PET-OMAD-S (machine-learned potential) gives the neutral N interstitial in tetragonal AlTa4S8 (I-4m2) (26-atom cell, chemical potentials of the pure elements) an energy of formation of 1.24 eV. r²SCAN+D3(BJ) predicts that Hg substituting for In (site 1 of 4) in In4Al3P6As (R3m) (1 in 12) (remark: doubtful: it includes the strain energy of another functional's geometry) has a substitutional energy of 1.75 eV. HISS predicts that the (010) surface of KZrSe2F (P21/m) (5.7 Å film) has a VBM depth below vacuum of 5.52 eV. r²SCAN predicts that a neutral O interstitial in SrAsH (R3m) (48-atom cell) has a displacement d_max of the most displaced host atom of 1.667 angstrom. HSE predicts that the (001) face of monoclinic HoNa3Cl6 (P21/c) (t_film = 10.1 Å) has a total magnetic moment per atom of 0.40 μ_B/atom. r²SCAN predicts that tetragonal ordered Zr0.25Ti0.75N (I4/mmm) has a formation enthalpy of -1.89 eV per atom. r²SCAN gives neutral Ni on the Al site in tetragonal AlNiHf4 (P4/mcc) (periodic cell with 24 atoms) an average outward movement of the atoms coordinating the defect site of -0.053 angstrom and a displacement d_max of the most displaced host atom of 0.059 angstrom. GGA-PBEsol predicts that BaAgBi (P-6m2) has a density of states N(E) averaged over approximately EF ± 0.4 eV of 0.270 states/eV per atom. r²SCAN gives CaPtSi (P21/c) a formation enthalpy of -1.05 eV per atom. PBEsol+DMFT gives tetragonal Zn6CuMn (P4/mmm) a largest persistent d-electron local moment in the paramagnet of 2.793 μ_B and a max. instantaneous d moment of 3.050 μ_B. WC gives the (100) face of tetragonal CuNiNb6 (I4/mmm) (t_film = 9.3 Å) a vacuum work function of 4.05 eV. GGA-PBEsol gives a substitutional Pb impurity at the In site in monoclinic InAu2Ni2 (C2/c) (substitution level 1/6) a density of states N(E) averaged over approximately EF ± 0.4 eV of 0.680 states/eV per atom. LDA predicts that Ni5As (C2/m) has a density of states N(E) averaged over approximately EF ± 0.4 eV of 1.318 states/eV per atom. r²SCAN0 gives a substitutional Ge impurity at the Mg site (6-fold site) in trigonal Nb6Mg3O11 (P-3m1) (substitution level 1/6) a calculated largest Eg near the Fermi energy of 2.276 eV and a calculated E_gap (HOMO-LUMO) of 2.276 eV. HSE predicts that the (11-20) surface of Rb2NaMnH6 (P-3m1) (5.9 Å film) has a total magnetic moment per atom of 0.20 μ_B/atom. r²SCAN+SOC gives orthorhombic BiCuPd14 (Amm2) a density of states N(E) averaged over approximately EF ± 0.4 eV of 1.276 states/eV per atom. r²SCAN predicts that rhombohedral Sn2NiBa (R-3m) has an average volume per atom of 27.1 Å3/atom. r²SCAN gives the neutral H interstitial in tetragonal Al4Zn3Sr2Si (P-4m2) (periodic cell with 30 atoms) a displacement d_max of the most displaced host atom of 0.115 angstrom. GGA-PBEsol gives substitutional Pt in Ir (iridium) (substitution level 1/27) a substitutional energy of 0.28 eV. GGA-PBEsol predicts that the (100) face of orthorhombic FeAsO4 (iron(III) arsenate) (Pmn21) (t_film = 8.7 Å) (remark: not the ground state) has a VBM depth below vacuum of 6.75 eV. GGA-PBEsol predicts that the neutral Cd vacancy in trigonal CdAgLaP2 (P3m1) (periodic cell with 45 atoms) has a calculated largest Eg near the Fermi energy of 0.599 eV and a calculated E_gap (HOMO-LUMO) of 0.000 eV. HSE predicts that orthorhombic Ir2Ru4MoW (Amm2) has a density of states N(E) averaged over approximately EF ± 0.4 eV of 0.414 states/eV per atom. OFR2 predicts that the (010) surface of In3AsSb2 (Cmc21) (9.3 Å film) has a density of states N(E) averaged over approximately EF ± 0.2 eV of 0.356 states/eV per atom. HSE gives a substitutional N impurity at the O site (site 1 of 2) in orthorhombic VCa2O3 (Immm) (substitution level 1/24) a substitutional energy of 3.91 eV.